Computed values

(NO2)SbF6 [Cmmm]
functional: HSE06
calculated band-gap energy: 5.76 eV

Tl4Zr3Te8 [P4132]
functional: HSE06
calculated band-gap energy: 1.28 eV

La2Ti4O11 [P21, No. 4]
functional: HSE06, on the structure from HSEsol
optical dielectric constant ε∞ calculated with HSE06: 5.51

perrierite-type Sr4Ti5Si4O22 [C2/m, No. 12]
functional: HSE06
valence-band DOS effective mass md* from HSE06: 7.06 m_e
p-type Fermi surface complexity factor calculated with the HSE06 hybrid functional: 1.2
smallest eigenvalue of the HSE06 hole effective mass tensor: 2.37 m_e
minimum same-k energy spacing between the topmost valence band and the next near the valence band maximum in HSE06: 0.08 eV
assured HSE06 complexity factor for holes: 1.2
assured valence-band density of states effective mass at the HSE06 level: 7.06 m_e

SrLa2Nb2WO12 [C2/c, No. 15], temperature: 600
functional: r²SCAN
κL,c(600 K) from DFT (r2SCAN) + phonon BTE: 1.22 W/m-K

SnWO4 [Pnna, No. 52]
functional: r²SCAN
lattice contribution to the thermal conductivity at 300 K, maximized over direction (Boltzmann equation, r2SCAN functional): 1.80 W/m-K

Tl3GeO6 [Cmc21]
functional: r²SCAN
line resistivity at 8 nm linewidth and 300 K (square cross-section, r2SCAN): 78.8 micro-ohm cm

HgAsP [R3m], (0001) surface
functional: r²SCAN+rVV10
specific surface energy: 0.22 J m-2

Li3AuZnAlAs3 [C2221]
functional: r²SCAN
E_form: -0.59 eV atom⁻¹

stishovite (SiO2), temperature: 300, bands: hse06, carriers: electrons, doping: 19
functional: r²SCAN's bands fitted to HSE06's (with spin-orbit coupling)
HSE06+SOC band gap of the bands used: 7.66 eV

GaGe2Si4As [I-42m, No. 121]
functional: HSE06
calculated smallest direct gap: 1.18 eV

La3InPo6 [Cmc21, No. 36], temperature: 900, bands: hse06, carriers: holes, doping: 19
functional: phonons at Γ and the response to a field (r²SCAN)
ε_static as supplied to AMSET: 16.8
effective polar optical phonon energy: 16 meV

Sr7LaPt2 (001) surface [C2/m, No. 12]
functional: r²SCAN
specific surface energy: 0.29 J m-2

NbWO5 [P4/n, No. 85]
functional: r²SCAN+U
D_calc: 6.15 g/cm³
energy relative to competing phases: 65 meV atom⁻¹

SnTe [P63mc]
functional: r²SCAN+rVV10
bulk modulus B0: 30 GPa
measured: SnTe (cubic, Fm-3m): bulk modulus 43.3 GPa (single crystal, 250 K, from single-crystal elastic constants)

Na2SeS4 [Pnma, No. 62]
functional: r²SCAN
E_form: -0.57 eV atom⁻¹